First-principles data

Ti2TaAl9 [C2/m], (100) surface, 20.5 Å film | r²SCAN | surface energy: 1.67 J/m^2
GaAl<sub>4</sub>P<sub>2</sub>Sb<sub>3</sub> [Cm], (010) facet, 6.2 Å thick film | SevenNet-l3i5 (machine-learned potential) | surface energy: 0.58 J/m^2
hafnium tantalum tungsten silicide (HfTaW<sub>2</sub>Si<sub>2</sub>) [Fmm2], (110) facet, 6.5 Å thick film | HISS (remark: doubtful: it includes the strain energy of another functional's geometry) | surface energy: 2.58 J/m^2
Rh-In compound RhIn<sub>2</sub> [Fm-3m], (111) facet, 14.5 Å thick film | rMS-RPBEl | surface energy: 0.82 J/m^2
SrPtIn4 [Cmcm], (110) surface, 8.8 Å film | GGA-PBEsol | surface energy: 0.90 J/m^2
Sc<sub>4</sub>AsSe<sub>3</sub> [I4/mmm], (100) facet, 5.4 Å thick film | r²SCAN | surface energy: 0.51 J/m^2
Ni-Ag-In compound NiAgIn<sub>2</sub> [Imm2], (010) facet, 6.5 Å thick film | HISS (remark: doubtful: it includes the strain energy of another functional's geometry) | surface energy: 0.95 J/m^2
AuAg2 [Immm], (100) surface, 7.1 Å film | HSE (remark: doubtful: it includes the strain energy of another functional's geometry) | surface energy: 0.98 J/m^2
Hf-Pd-Au compound HfPd<sub>4</sub>Au<sub>4</sub> [I4/mmm], (001) facet, 7.8 Å thick film | PET-OMat-S (machine-learned potential) | surface energy: 1.41 J/m^2
zirconium vanadium sulfide (ZrVS<sub>4</sub>) [Pc], (010) facet, 18.1 Å thick film | HSE03 (remark: doubtful: it includes the strain energy of another functional's geometry) | surface energy: 0.83 J/m^2
Pt-Cu compound PtCu<sub>4</sub> [I4/m], (001) facet, 5.5 Å thick film | PET-OMAD-S (machine-learned potential) | surface energy: 1.89 J/m^2
K2CdSnS4 [I-4], (100) surface, 14.5 Å film | GGA-PBEsol | surface energy: 0.22 J/m^2
La-Cu-Sn compound La<sub>3</sub>Cu<sub>2</sub>Sn<sub>2</sub> [Immm], (100) facet, 4.4 Å thick film | r2SCAN+D3(BJ)-ATM (remark: doubtful: it includes the strain energy of another functional's geometry) | surface energy: 1.14 J/m^2
magnesium ruthenium germanide (MgRu<sub>2</sub>Ge<sub>2</sub>) [I4/mmm], (100) facet, 8.4 Å thick film | WC (remark: doubtful: it includes the strain energy of another functional's geometry) | surface energy: 1.82 J/m^2
magnesium rhodium carbide (Mg<sub>2</sub>Rh<sub>6</sub>C) [Fm-3m], (111) facet, 13.6 Å thick film | HSE (remark: doubtful: it includes the strain energy of another functional's geometry) | surface energy: 1.95 J/m^2
Mg-La-Y-Ir compound Mg<sub>3</sub>LaY<sub>2</sub>Ir<sub>3</sub> [Amm2], (010) facet, 12.5 Å thick film | HSE (remark: doubtful: it includes the strain energy of another functional's geometry) | surface energy: 1.26 J/m^2
Pt-Ni-Ga compound Pt<sub>4</sub>Ni<sub>4</sub>Ga [I4/mmm], (110) facet, 11.1 Å thick film | DFT-LDA (remark: doubtful: it includes the strain energy of another functional's geometry) | surface energy: 2.69 J/m^2
IrPTe [P2<sub>1</sub>3], (001) facet, 9.0 Å thick film | GGA-PBEsol | surface energy: 1.30 J/m^2
ScGeTe [P4/nmm], (100) facet, 5.7 Å thick film | r²SCAN | surface energy: 1.05 J/m^2
Y-Pt-Sn compound Y<sub>2</sub>Pt<sub>2</sub>Sn [P4/mbm], (100) facet, 7.6 Å thick film | HISS+SOC (remark: doubtful: it includes the strain energy of another functional's geometry) | surface energy: 1.50 J/m^2
orthorhombic perovskite SrNbO<sub>3</sub>, (001) facet, 11.3 Å thick film | HSE (remark: doubtful: it includes the strain energy of another functional's geometry) | surface energy: 1.31 J/m^2
Ta2CN [P-6m2], (11-20) surface, 5.9 Å film | GGA-PBEsol | surface energy: 3.14 J/m^2
Hf2Mo3Si4 [P21/c], (010) surface, 13.4 Å film | GGA-PBEsol | surface energy: 2.51 J/m^2
Ba-Zn-Al compound BaZn<sub>2</sub>Al [R-3m], (11-20) facet, 4.4 Å thick film | r2SCAN+SOC (remark: doubtful: it includes the strain energy of another functional's geometry) | surface energy: 0.71 J/m^2
barium ruthenium oxide (BaRu<sub>2</sub>O<sub>8</sub>) [C2/m], (110) facet, 14.1 Å thick film | r²SCAN | surface energy: 0.08 J/m^2
Ag-Cu-Sn compound AgCuSn [F-43m], (110) facet, 6.4 Å thick film | r²SCAN | surface energy: 0.88 J/m^2
Co-Ni compound Co<sub>7</sub>Ni<sub>2</sub> [P-31m], (11-20) facet, 8.5 Å thick film | r²SCAN | surface energy: 2.56 J/m^2
Ru-Rh-Pt compound Ru<sub>3</sub>RhPt<sub>2</sub> [P3m1], (11-20) facet, 4.1 Å thick film | HSE (remark: doubtful: it includes the strain energy of another functional's geometry) | surface energy: 2.74 J/m^2
Y-Cu compound Y<sub>3</sub>Cu<sub>2</sub> [Cmmm], (100) facet, 6.6 Å thick film | DFT-LDA (remark: doubtful: it includes the strain energy of another functional's geometry) | surface energy: 1.25 J/m^2
barium copper selenide (BaCuSe<sub>2</sub>) [P4/nmm], (001) facet, 9.4 Å thick film | MS1 (remark: doubtful: it includes the strain energy of another functional's geometry) | surface energy: 0.23 J/m^2
Ru2AlSi [P4/mmm], (110) surface, 6.2 Å film | rVV10 (remark: doubtful: it includes the strain energy of another functional's geometry) | surface energy: 2.16 J/m^2
W-Mn-Fe-Al compound WMnFeAl [F-43m], (110) facet, 10.3 Å thick film | GGA-PBEsol | surface energy: 3.08 J/m^2